Simulation summary

| formula | space group | method | formation energy [eV/atom] |
|---|---|---|---|
| CoAlGeO5 | P-1, no. 2 | DFT-r2SCAN | -2.09 |
| MgRhVO4 | Imma, no. 74 | SCAN | -2.21 |